DFT results

- amorphous InGaZnO_x (In/Ga/Zn molar ratio 2/1/3), Zn atom (bonded to 4 O; 3.26 Å from the defect) at an O vacancy (charge 0; the missing O was bonded to 1 In, 1 Ga and 1 Zn; nearest metals Ga at 1.7 Å, Zn at 1.7 Å, In at 2.2 Å, In at 3.0 Å and Zn at 3.3 Å): LAK on r²SCAN geometries (remark: such values missed their lab check; a learned potential made the glass) ⁶⁷Zn quadrupole coupling C_Q (eQV_zz/h) 26.6 MHz
- bare TiN film surface, (100) orientation, reaction GaMe3 → GaMe2* + Me* (dissociative adsorption), 1.16 nm² cell: r²SCAN+rVV10 (remark: its electronic state is in doubt; the saddle may be that of another motion) Bader charge of reacting Ga (TS) 1.24 e, Bader charge of reacting C (TS) -0.40 e
- Ta in P4₂/mnm, Be dissolved: RPBE on r²SCAN geometries (remark: the same calculation in r2SCAN missed its lab check) activation energy for interstitial diffusion at equilibrium, referenced to the most stable site 1.76 eV
- homogeneous gas-phase protolytic reaction between Mo(NH₂)₃Cl₂ and NH₃ producing Mo(NH₂)₄Cl and HCl: PW6B95-D3(BJ)//ωB97X-D3(BJ) (remark: the same calculation in ωB97M-V missed its lab check on transition metals' reaction enthalpies) ΔH_rxn at 298 K 80.2 kJ mol⁻¹
- CH₂C(O)CHC(CH)O_ads on rhodium (100): RPBE//rev-vdW-DF2 (remark: the same calculation in rev-vdW-DF2 missed its lab check) reaction energy to form it from the gases CH₄, H₂O and H₂ 7.28 eV
- O interstitial near the o-Hf₀.₅Zr₀.₅O₂(100)/a-Al₂O₃ interface, 4.1 Å into the amorphous Al2O3 from interface 1, bonded to 3 Al at charge 0, bonded to 3 Al at charge -2: HSE (remark: one site in one model) total spin magnetization in charge state -2 0.00 μB, minimum bond length at the O atom (O–Al bond), charge state -2 1.763 Å, IAO partial charge on O (charge state -2) -0.91 e
- pyridine adsorbed on α-cristobalite SiO2(101) with 4.9 OCH3 per nm², coverage 0.61 per nm², intact: ωB97M-V//r²SCAN+rVV10 (remark: not checked against measurements; distant slab atoms move, so it may depend on the cell's size) adsorption energy, negative when adsorption is favourable -0.50 eV
- amorphous HfO₂ film on a monolayer of WS₂, O atom (bonded to 1 O at 1.46 Å and 3 Hf at 2.09 to 2.29 Å; 1.5 Å from the defect's centre; 2.4 Å into the amorphous HfO2 from the interface) at an O dangling bond (backed by three Hf) (charge +1; 1.5 Å into the amorphous HfO2 from the interface) in a stack: HSE06 ΔSCF on HSE06+D3(BJ) geometries (remark: atoms' shifts narrowly missed their lab check; one small model of the interface; the defect has rebonded away from its first site) O 1s CLS vs. the same atom with the defect absent 3.51 eV
- unmodified cobalt (0001), ordered monolayer of the alcohol C10H5F17O (R-OH → RO* + ½ H2, R = 1H,1H,2H,2H-perfluorodecyl), 3.81 molecules per nm², 2 per cell: rev-vdW-DF2 (remark: not checked against measurements; uncertain by about 0.2 μB) spin moment change Δms of the FM slab on coating 0.0 μB per molecule
- amorphous Ga2O3, O atom (bonded to 3 Ga; 2.94 Å from the defect) at interstitial H (charge -1; as a hydroxyl; nearest metals Ga at 2.4 Å, Ga at 2.5 Å, Ga at 2.7 Å, Ga at 2.9 Å and Ga at 3.2 Å): r²SCAN (remark: not checked against measurements; a learned potential made the glass; metals trap two of the electrons; includes a lasting rearrangement of the glass; without the cell's charged background, about 0.2 eV higher per unit of positive charge; with the core hole its sign may differ) O 1s binding energy shift in the initial-state approximation, relative to the O mean in the pristine film 0.06 eV, defect-induced initial-state shift in the O 1s binding energy of the same atom -0.13 eV
- amorphous HfO2 on amorphous InGa3Zn2O8, added F atom (bonded to 1 Zn at 2.02 Å and 1 Hf at 2.04 Å with an angle of 122°; 0.5 Å into the amorphous HfO2 from the interface) at an O vacancy with added 2 F (charge +2; 1.5 Å into the amorphous HfO2 from the interface) in a stack: PBEsol ΔSCF on HSE06 geometries (remark: atoms' shifts narrowly missed their lab check; one small model of the interface; includes a wider rearrangement of the stack) core-level F 1s binding energy (on a scale that puts the mean O 1s line of the amorphous HfO2 at 531 eV, calibrated to one measured line of each element) 685.37 eV
- Rh atom dissolved interstitially in amorphous TiSi₂O₆, Fermi level at mid-gap: PBEsol on r²SCAN geometries (remark: not checked against measurements; a learned potential made the glass; this method may prefer other sites) stable charge state q 1 e
- cleavage of the Si–O bond by aqueous F⁻ in the SiF₃-OSiH₃ cluster model of SiO₂, 3 further explicit waters, etchant at 1 mol/L, an alternative to the lowest path found, associative path: PBE0-D3(BJ)/SMD//B3LYP-D4 (remark: this method missed its lab check; rough, as a constrained structure stands in for a saddle) Gibbs energy of activation at 25 °C taken as the largest increase from the reactants or any preceding minimum 41.0 kJ mol⁻¹
- diamond(111), with one H on each top C atom, after adsorbing 9.1 O per nm², reaction 1/2 O2(g) → O(surface), 0.88 nm² cell: r²SCAN+rVV10 (remark: this method missed its lab check on metals) mean ΔE_rxn from zero up to this coverage -1.85 eV, mean reaction energy between 2.3 nm⁻² and this coverage -1.89 eV
- alpha-quartz GeO₂, Br at the O position, with the pure elements as reservoirs: rev-vdW-DF2 with HSE06 band edges (remark: not converged with the cell's size; not checked against measurements) formation energy ΔEf with the Fermi level at the center of the bandgap 2.37 eV, most stable charge state with the Fermi level at midgap 1 e
- 3C-SiC in F4̄3m, B at the Si position neighboring a C-on-Si antisite, in its lowest form at each charge: DD-r²SCAN (remark: not checked against measurements) E(0/+) - E_VBM 0.44 eV, linear pressure coefficient of ε(+1/0) − E_VBM -5 meV/GPa, pressure derivative of the (+1/0) level depth below the conduction-band minimum 3 meV/GPa
- m-HfO₂, Nb at the Hf position neighboring a vacant O site, charge 0, spin 1/2, on the O site with 4 Hf at a mean 2.20 Å, about C1 symmetry, nucleus: O with 1 Nb at 2.04 Å and 2 Hf at 2.05 to 2.11 Å, 2.04 Å from the atom with the most spin: r²SCAN on HSE06 geometries (remark: in a test radical the isotropic part was over 25% off the all-electron value) ¹⁷O A_iso -3.69 MHz, ¹⁷O anisotropic hfi parameter (A∥ − a)/2 -5.04 MHz
- polar orthorhombic (Pca21) Hf₀.₅Zr₀.₅O₂ with Al on 6.25% of the cation sites and Ta on 6.25% of the cation sites, (001) film at -2% biaxial strain, one quasi-random Hf14Zr14Al2Ta2O64 cell, uniform polarization reversal through the tetragonal structure: r²SCAN+rVV10 (remark: the tetragonal structure is distorted) anion switching displacement relative to the cations (mean) 0.559 Å, effective anion charge averaged over the switching path -2.04 e
- V₂AlC in P6₃/mmc, MAX-phase structure, in tension along [10-10], other stresses relaxed: r²SCAN elastic modulus E in the small-strain limit 311 GPa
- WC in P-6m2, B trapped at a vacancy of W, B next to 2 C, including the vacancy's formation, B taken from B2H6 with release of H2, removed W referred to the pure element: RPBE on rescaled r²SCAN geometries (remark: not checked against measurements) solution energy E_sol excluding zero-point energy 5.28 eV, energy of dissolution (r2SCAN ZPVE included) 4.97 eV
- wet chemical oxidation of the In-Sb bond in InSb (cluster model In(OH)₂(H₂O)-SbH₂) by aqueous H₂O₂, 3 further explicit waters, etchant at 1 mol/L, multistep oxidation: ωB97M-V/C-PCM//B3LYP-D4 (remark: this method missed its lab check; probably too high, as this functional overestimates saddles with a long O-O bond; the metal has fewer neighbors than in many solids, so may react far more easily than its film; the metal may hold too few waters; ωB97M-V's barriers on metals are below measured ones) Gibbs energy of activation at 25 °C taken as the largest increase from the reactants or any preceding minimum 104.5 kJ mol⁻¹, log10 of the reaction rate per bond in 1/s from the Eyring equation at 25 °C with 1 M etchant -5.5
- an O vacancy with added N near the interface of amorphous HfO2 on amorphous In2O3, 0.0 Å into the amorphous HfO2 from interface 1: r²SCAN (remark: one site in one model; a lower state of another sort isn't counted; a lower structure may be missing; the defect moves or rebonds away from this site; includes a wider rearrangement of the stack; its depth differs with its charge; not checked against measurements) N binding energy at fixed charge state q = +2 (free-atom reference, positive = bound) 2.22 eV, dissociation energy for release of a free N atom, EF = E_VBM of a-In₂O₃ 4.63 eV
- amorphous InGaZnO_x (In/Ga/Zn molar ratio 10/1/1), O atom (bonded to 4 In; 3.51 Å from the defect) at an O vacancy (charge +2; the missing O was bonded to 3 In and 1 Zn; nearest metals In at 2.0 Å, Zn at 2.2 Å, In at 2.2 Å, In at 2.9 Å and Zn at 3.1 Å): LAK on r²SCAN geometries (remark: such values missed their lab check; a learned potential made the glass; includes a lasting rearrangement of the glass) ¹⁷O quadrupole coupling constant (C_Q) 2.31 MHz
- reactant complex of the gas-phase ligand exchange InCl3 + Si(CH3)3(N(CH3)2) → In(N(CH3)2)Cl2 + SiCl(CH3)3, singlet: ωB97X-D3(BJ) distance between the Si and Cl atoms that become bonded in the reaction 3.90 Å, Mayer bond order of the new Si–Cl bond made by the reaction 0.02
- gaseous MnCp(CO)2(OH2)⁺, doublet, cation of: aquadicarbonyl(cyclopentadienyl)manganese: ωB97X-D3(BJ) Hirshfeld atomic charge of Mn 0.15 e, q_Hirshfeld(Cp) 0.31 e, sum of the C and O Hirshfeld charges in each carbonyl ligand 0.12 e, Hirshfeld charge on the aqua ligand 0.30 e, Hirshfeld Nα − Nβ for the Mn atom 0.97, Hirshfeld spin population on the Cp ligand 0.00
- alpha-Al₂O₃, Y at the Al position neighboring Y at the Al position, charge +2, spin 1, about C1 symmetry, nucleus: O with 4 Al at 1.88 to 2.02 Å, 2.46 Å from the atom with the most spin: HSE l = 1 component of the spin population in the atom's PAW sphere 0.094 electrons
- outward diffusion of H at the Cu(100) surface, the most weakly bound atom of an adsorbed layer of 15.4 H atoms/nm² (9 per cell), with the others left on the surface, from its most stable site up to 2.15 Å deep to that on the surface, no tunneling: rev-vdW-DF2 + harmonic transition-state theory (remark: not checked against measurements; a host atom moved far off its site; metastable, as a structure with another adatom moved lies lower; rough, as the saddle is mainly a motion of other atoms; the saddle leads to a state with another adatom moved) log₁₀(k/s⁻¹) at 200 °C 8.8, log₁₀(k/s⁻¹) at 300 °C 9.5, log₁₀(k/s⁻¹) at 400 °C 10.0
- dimerized Si(100) (2×1) with a single F chemisorbed on every dimer atom, one impact of a neutral 25 eV F atom, incident along the normal, aimed at a point 0.1 Å from the highest Si atom, on a line that passes 0.59 Å from F 1.5 Å above the top and 0.10 Å from Si at the top, slab at 0 K: RPBE on r²SCAN geometries (remark: not checked against measurements; one trajectory, not a mean) energy of the relaxed slab containing the F, plus the ejecta at rest, minus that of the untouched slab and the free projectile -3.44 eV
- Ta₄N₅ in I4/m, interstitial Bi (Biᵢ) diffusion: r²SCAN (remark: not checked against measurements; a lower path may be missing) migration energy along [001] 4.86 eV, upper limit on the migration energy for diffusion in all three dimensions 5.01 eV, transition-state solution energy of Bi, highest saddle, vs. elemental bulk Bi 12.75 eV, migration barrier for purely interstitial diffusion, without occupying a host lattice site 4.40 eV
- short-circuited RuO₂(100)/Hf₀.₅Zr₀.₅O₂(001)/RuO₂(100) capacitor with a polar Pca2_1 film and O-terminated electrodes, 8 cation planes thick, ordered alloy, rutile RuO2 strained to fit the film, abrupt single-domain model, polarization counted from cubic fluorite, with 1/2 H added for each outermost cation at its top interface, polarized away from the top interface: PBEsol on r²SCAN+rVV10 geometries (remark: not checked against measurements; sensitive to spin) electric field in the film perpendicular to the interfaces (positive in the polarisation direction) -5.6 MV/cm
- hydroxylated hexagonal La2O3(0001), with 10.0 OH per nm², Ta atom (in C6H19N3OTa; bonded to 3 N and O, and to 2 O of the surface) of the adsorbed product of the step O-Ta(NMe2)4* + H2O → O-Ta(NMe2)3(OH)* + HNMe2 (earlier: Ta(NMe2)5 binds at O-H and loses NMe2 as HNMe2), coverage 0.83 per nm²: r²SCAN ΔSCF on r²SCAN+rVV10 geometries (remark: its lab check passed, but had no case like this; one of several forms of this termination; the surface is metastable, as it has a lower form; its calibration, in a metal, may not carry over; the product may have lower forms; a little less sure, as it converged slowly; less sure for a transition metal in a compound) BE(Ta 4f7/2) relative to E_vac of the surface prior to adsorption (single-line experimental calibration) 28.50 eV
- (101̄0)-oriented LaCl₃ surface, reaction La(OCH3)3* → La vacancy + La(OCH3)3(g) at a top La atom (originally bonded to 8 Cl), 1.96 nm² cell: RPBE//r²SCAN+rVV10 (remark: not checked against measurements; a state may be metastable) desorption energy of the volatile etch product 1.87 eV